crystal, case, method, iridium–phosphorus distance (centre to ligand) [Å], P–Ir–P angle [deg]
gaseous Ir(PF3)2⁻, "singlet, anion of: bis(trifluorophosphine)iridium", ωB97X-D3(BJ), 2.089, 121